Computed values

BCeRh₃(110) (No. 221), a half-occupied layer of Rh termination above CeRhB; DFT (r2SCAN); electron work function: 3.59 eV
Co₂GeTi(111) (No. 225), Ti termination above Co; DFT (r2SCAN); electron work function: 3.01 eV